First-principles data

1. C1 F7 N1 [Cm]: BSE on r²SCAN N K-edge linear dichroism 18.37 Mb, energy of the first N K-edge peak below the conduction band minimum (BSE) 10 eV
2. ZnMoN2 [P63mc]: BSE on r²SCAN N K-edge linear dichroism 2.54 Mb, energy of the first N K-edge peak below the conduction band minimum (BSE) -1.0 eV
3. MgAlNOF6 [Imma]: BSE on r²SCAN N K-edge linear dichroism 26.04 Mb, energy of the first N K-edge peak below the conduction band minimum (BSE) 8.8 eV
4. NF3 [Pnma]: BSE on r²SCAN N K-edge linear dichroism 20.01 Mb, energy of the first N K-edge peak below the conduction band minimum (BSE) 9.8 eV
5. trifluoroamine oxide (NOF3) [R3m]: BSE on r²SCAN N K-edge linear dichroism 26.40 Mb, energy of the first N K-edge peak below the conduction band minimum (BSE) 7.6 eV
6. Zn(NO3)2 [R-3]: BSE on r²SCAN N K-edge linear dichroism 21.29 Mb, energy of the first N K-edge peak below the conduction band minimum (BSE) 5.5 eV
7. Al3 Be1 F13 Li1 N1 O2 [R3m]: BSE on r²SCAN N K-edge linear dichroism 23.27 Mb, energy of the first N K-edge peak below the conduction band minimum (BSE) 10.4 eV
8. Al3 F12 Mg1 N1 O2 [R-3m]: BSE on r²SCAN N K-edge linear dichroism 23.06 Mb, energy of the first N K-edge peak below the conduction band minimum (BSE) 10.1 eV
9. Al3 Ca1 F12 N1 O2 [C2/m]: BSE on r²SCAN N K-edge linear dichroism 23.31 Mb, energy of the first N K-edge peak below the conduction band minimum (BSE) 10.1 eV
10. (NO)(CO2)(BF4) [P21/m]: BSE on r²SCAN N K-edge linear dichroism 25.68 Mb, energy of the first N K-edge peak below the conduction band minimum (BSE) 8.6 eV
11. oxonium nitrate ((H3O)NO3) [R3]: BSE on r²SCAN N K-edge linear dichroism 21.80 Mb, energy of the first N K-edge peak below the conduction band minimum (BSE) 7.0 eV